At the PET-OMAD-S (machine-learned potential) level, Sn2BAs in Cmcm shows an isotropic shear modulus μ (Hill approximation) of 15.35 GPa, a Young's modulus (Voigt–Reuss–Hill average) of 42.68 GPa, a Poisson's ratio ν_H in the Hill approximation of 0.390, a longitudinal wave velocity of the polycrystalline aggregate of 3.546 km/s, a polycrystalline shear wave velocity of 1.504 km/s and a Debye characteristic temperature from elastic data of 187.2 K.
According to MACE-MPA-0 (machine-learned potential), UPt2Al3 in P6/mmm (remark: not the ground state) has an isotropic shear modulus μ (Hill approximation) of 68.10 GPa, a Young's modulus (Voigt–Reuss–Hill average) of 175.6 GPa, an elastic constant C11 of 213.3 GPa, an elastic constant C12 of 88.74 GPa, an elastic constant C13 of 98.33 GPa and an elastic constant C33 of 260.4 GPa.
According to MACE-MPA-0 (machine-learned potential), CrNi₂Ga in P4/mmm, no. 123 has an isotropic shear modulus μ (Hill approximation) of 56.84 GPa, a Young's modulus (Voigt–Reuss–Hill average) of 151.1 GPa, an elastic constant C11 of 169.8 GPa, an elastic constant C12 of 124.8 GPa, an elastic constant C13 of 133.9 GPa and an elastic constant C33 of 222.5 GPa.
At the r2SCAN level, rhombohedral aluminum carbide shows an isotropic shear modulus μ (Hill approximation) of 124.3 GPa, a Young's modulus (Voigt–Reuss–Hill average) of 300.6 GPa, an elastic constant C11 of 351.2 GPa, an elastic constant C12 of 119.7 GPa and an elastic constant C13 of 54.35 GPa.
According to MACE-MPA-0 (machine-learned potential), Y₃PdIn₅ in P6̄2m, no. 189 has an isotropic shear modulus μ (Hill approximation) of 31.91 GPa, a Young's modulus (Voigt–Reuss–Hill average) of 81.42 GPa, an elastic constant C11 of 96.33 GPa, an elastic constant C12 of 38.42 GPa, an elastic constant C13 of 48.15 GPa and an elastic constant C33 of 82.75 GPa.
At the PET-MAD-S 1.6 (machine-learned potential) level, La4CSeS in Imma shows an isotropic shear modulus μ (Hill approximation) of 34.92 GPa, a Young's modulus (Voigt–Reuss–Hill average) of 87.34 GPa, a Poisson's ratio ν_H in the Hill approximation of 0.250, a longitudinal wave velocity of the polycrystalline aggregate of 4.340 km/s, a polycrystalline shear wave velocity of 2.504 km/s and a Debye characteristic temperature from elastic data of 269.7 K.
At the PET-OMat-S (machine-learned potential) level, IrAl8 in I4/mmm (remark: doubtful: the cell is unstable against strain in DFT) shows an isotropic shear modulus μ (Hill approximation) of 21.90 GPa, a Young's modulus (Voigt–Reuss–Hill average) of 61.64 GPa, an elastic constant C11 of 129.5 GPa, an elastic constant C12 of 115.3 GPa, an elastic constant C13 of 84.98 GPa and an elastic constant C33 of 165.4 GPa.
At the PET-OMat-S (machine-learned potential) level, Co₂AlCu in P4mm, no. 99 shows an isotropic shear modulus μ (Hill approximation) of 57.34 GPa, a Young's modulus (Voigt–Reuss–Hill average) of 153.2 GPa, an elastic constant C11 of 202.4 GPa, an elastic constant C12 of 118.2 GPa, an elastic constant C13 of 149.1 GPa and an elastic constant C33 of 163.4 GPa.
According to PET-OMat-S (machine-learned potential), Mn₂Co₃ in R3̄m, no. 166 has an isotropic shear modulus μ (Hill approximation) of 84.19 GPa, a Young's modulus (Voigt–Reuss–Hill average) of 207.7 GPa, an elastic constant C11 of 261.4 GPa, an elastic constant C12 of 78.59 GPa, an elastic constant C13 of 57.18 GPa and an elastic constant C33 of 260.5 GPa.
At the HSE06 level, Sc₂CoAs in Amm2, no. 38 shows an isotropic shear modulus μ (Hill approximation) of 72.50 GPa, a Young's modulus (Voigt–Reuss–Hill average) of 179.2 GPa, a Poisson's ratio ν_H in the Hill approximation of 0.236, a longitudinal wave velocity of the polycrystalline aggregate of 6.237 km/s, a polycrystalline shear wave velocity of 3.665 km/s and a Debye characteristic temperature from elastic data of 468.5 K.
At the EAM (force field) level, Fe₂CoPd₃Ni₂ in R3m, no. 160 shows an isotropic shear modulus μ (Hill approximation) of 51.35 GPa, a Young's modulus (Voigt–Reuss–Hill average) of 139.1 GPa, an elastic constant C11 of 250.3 GPa, an elastic constant C12 of 125.0 GPa, an elastic constant C13 of 104.9 GPa and an elastic constant C33 of 267.4 GPa.
At the PET-OMat-S (machine-learned potential) level, Ta₄Cr₂C₃ in P3m1, no. 156 shows an isotropic shear modulus μ (Hill approximation) of 108.2 GPa, a Young's modulus (Voigt–Reuss–Hill average) of 280.0 GPa, an elastic constant C11 of 420.2 GPa, an elastic constant C12 of 128.6 GPa, an elastic constant C13 of 130.4 GPa and an elastic constant C33 of 420.3 GPa.
At the EAM (force field) level, CoAgCu5 in R3m shows an isotropic shear modulus μ (Hill approximation) of 30.01 GPa, a Young's modulus (Voigt–Reuss–Hill average) of 83.19 GPa, an elastic constant C11 of 169.2 GPa, an elastic constant C12 of 96.39 GPa, an elastic constant C13 of 85.44 GPa and an elastic constant C33 of 228.8 GPa.
According to SevenNet-l3i5 (machine-learned potential), Mo₃Al₄ in I4/mmm, no. 139 has an isotropic shear modulus μ (Hill approximation) of 34.95 GPa, a Young's modulus (Voigt–Reuss–Hill average) of 97.37 GPa, an elastic constant C11 of 187.3 GPa, an elastic constant C12 of 150.2 GPa, an elastic constant C13 of 116.3 GPa and an elastic constant C33 of 222.7 GPa.
At the PET-MAD-S 1.6 (machine-learned potential) level, ScInPo₂ in P3̄m1, no. 164 shows an isotropic shear modulus μ (Hill approximation) of 24.44 GPa, a Young's modulus (Voigt–Reuss–Hill average) of 58.49 GPa, an elastic constant C11 of 56.13 GPa, an elastic constant C12 of 14.66 GPa, an elastic constant C13 of 21.36 GPa and an elastic constant C33 of 63.76 GPa.
At the HISS level, ReFeRhGe in F-43m (remark: doubtful: the cell is unstable against strain in DFT) shows an isotropic shear modulus μ (Hill approximation) of 40.61 GPa, a Young's modulus (Voigt–Reuss–Hill average) of 114.7 GPa, an elastic constant C11 of 236.7 GPa, an elastic constant C12 of 208.8 GPa, an elastic constant C44 of 80.05 GPa and a Poisson's ratio ν_H in the Hill approximation of 0.412.
According to MACE-MPA-0 (machine-learned potential), Sc3ZrNi2 in P4/mmm has an isotropic shear modulus μ (Hill approximation) of 38.66 GPa, a Young's modulus (Voigt–Reuss–Hill average) of 100.1 GPa, an elastic constant C11 of 147.9 GPa, an elastic constant C12 of 44.32 GPa, an elastic constant C13 of 59.17 GPa and an elastic constant C33 of 113.0 GPa.
At the MACE-MPA-0 (machine-learned potential) level, double perovskite La₂ZnPtO₆ shows an isotropic shear modulus μ (Hill approximation) of 43.85 GPa, a Young's modulus (Voigt–Reuss–Hill average) of 119.1 GPa, a Poisson's ratio ν_H in the Hill approximation of 0.358, a longitudinal wave velocity of the polycrystalline aggregate of 4.971 km/s, a polycrystalline shear wave velocity of 2.335 km/s and a Debye characteristic temperature from elastic data of 332.0 K.
At the MACE-MPA-0+D3(BJ) (machine-learned potential) level, Rb3ClBr2 in P-3m1 shows an isotropic shear modulus μ (Hill approximation) of 6.66 GPa, a Young's modulus (Voigt–Reuss–Hill average) of 17.29 GPa, an elastic constant C11 of 22.60 GPa, an elastic constant C12 of 7.66 GPa, an elastic constant C13 of 11.89 GPa and an elastic constant C33 of 20.74 GPa.
According to SevenNet-l3i5 (machine-learned potential), Os₂BC in P6̄m2, no. 187 has an isotropic shear modulus μ (Hill approximation) of 98.28 GPa, a Young's modulus (Voigt–Reuss–Hill average) of 270.9 GPa, an elastic constant C11 of 467.6 GPa, an elastic constant C12 of 288.1 GPa, an elastic constant C13 of 304.9 GPa and an elastic constant C33 of 668.6 GPa.
At the r2SCAN level, TlNiAlF₆ in P312, no. 149 shows an isotropic shear modulus μ (Hill approximation) of 18.20 GPa, a Young's modulus (Voigt–Reuss–Hill average) of 48.59 GPa, an elastic constant C11 of 94.68 GPa, an elastic constant C12 of 47.96 GPa, an elastic constant C13 of 30.17 GPa and an elastic constant C33 of 57.24 GPa.
At the Stillinger-Weber (force field) level, Cd₃Hg₂ZnSe₆ in P3m1, no. 156 shows an isotropic shear modulus μ (Hill approximation) of 25.94 GPa, a Young's modulus (Voigt–Reuss–Hill average) of 67.26 GPa, an elastic constant C11 of 95.27 GPa, an elastic constant C12 of 39.21 GPa, an elastic constant C13 of 33.88 GPa and an elastic constant C33 of 92.00 GPa.
At the PET-OMat-S (machine-learned potential) level, PdAg2Zn2 in R-3m shows an isotropic shear modulus μ (Hill approximation) of 27.90 GPa, a Young's modulus (Voigt–Reuss–Hill average) of 76.66 GPa, an elastic constant C11 of 167.1 GPa, an elastic constant C12 of 90.67 GPa, an elastic constant C13 of 73.16 GPa and an elastic constant C33 of 121.9 GPa.
At the PBEsol level, CdZn₂SeTe₂ in P3m1, no. 156 shows an isotropic shear modulus μ (Hill approximation) of 19.99 GPa, a Young's modulus (Voigt–Reuss–Hill average) of 52.84 GPa, an elastic constant C11 of 78.39 GPa, an elastic constant C12 of 34.15 GPa, an elastic constant C13 of 32.33 GPa and an elastic constant C33 of 90.24 GPa.
According to PET-OMat-S (machine-learned potential), Zr5In2Pb in I4/mmm has an isotropic shear modulus μ (Hill approximation) of 39.12 GPa, a Young's modulus (Voigt–Reuss–Hill average) of 102.3 GPa, an elastic constant C11 of 122.5 GPa, an elastic constant C12 of 69.76 GPa, an elastic constant C13 of 75.74 GPa and an elastic constant C33 of 112.0 GPa.
At the PET-MAD-S 1.6 (machine-learned potential) level, Ti₂Rh₃ in Immm, no. 71 shows an isotropic shear modulus μ (Hill approximation) of 56.43 GPa, a Young's modulus (Voigt–Reuss–Hill average) of 153.1 GPa, a Poisson's ratio ν_H in the Hill approximation of 0.356, a longitudinal wave velocity of the polycrystalline aggregate of 5.258 km/s, a polycrystalline shear wave velocity of 2.486 km/s and a Debye characteristic temperature from elastic data of 339.9 K.
According to r²SCAN+D3(BJ), tin disulfide (SnS₂) in R3̄m, no. 166 (on the lattice of SnSe2) has an isotropic shear modulus μ (Hill approximation) of 12.52 GPa, a Young's modulus (Voigt–Reuss–Hill average) of 28.34 GPa, an elastic constant C11 of 85.73 GPa, an elastic constant C12 of 18.26 GPa and an elastic constant C13 of -1.14 GPa.
At the MACE-MPA-0 (machine-learned potential) level, Y4CuSeS2 in P2/m shows an isotropic shear modulus μ (Hill approximation) of 42.44 GPa, a Young's modulus (Voigt–Reuss–Hill average) of 106.5 GPa, a Poisson's ratio ν_H in the Hill approximation of 0.255, a longitudinal wave velocity of the polycrystalline aggregate of 5.000 km/s, a polycrystalline shear wave velocity of 2.866 km/s and a Debye characteristic temperature from elastic data of 335.3 K.
At the PBEsol level, CsInZnF₆ in P312, no. 149 shows an isotropic shear modulus μ (Hill approximation) of 12.52 GPa, a Young's modulus (Voigt–Reuss–Hill average) of 33.24 GPa, an elastic constant C11 of 64.39 GPa, an elastic constant C12 of 36.54 GPa and an elastic constant C13 of 19.76 GPa.
At the MACE-MPA-0 (machine-learned potential) level, SrLiSn in P6̄m2, no. 187 shows an isotropic shear modulus μ (Hill approximation) of 21.06 GPa, a Young's modulus (Voigt–Reuss–Hill average) of 50.14 GPa, an elastic constant C11 of 64.98 GPa, an elastic constant C12 of 16.45 GPa, an elastic constant C13 of 7.96 GPa and an elastic constant C33 of 51.40 GPa.
According to PET-OMat-S (machine-learned potential), NbMnGaC in P6̄m2, no. 187 has an isotropic shear modulus μ (Hill approximation) of 95.01 GPa, a Young's modulus (Voigt–Reuss–Hill average) of 234.8 GPa, an elastic constant C11 of 270.0 GPa, an elastic constant C12 of 92.78 GPa, an elastic constant C13 of 94.31 GPa and an elastic constant C33 of 233.2 GPa.
According to vdW-DF-cx, Ba₄SbTe₂I in I4/mmm, no. 139 has an isotropic shear modulus μ (Hill approximation) of 16.79 GPa, a Young's modulus (Voigt–Reuss–Hill average) of 42.61 GPa, an elastic constant C11 of 82.82 GPa, an elastic constant C12 of 6.91 GPa and an elastic constant C13 of 6.66 GPa.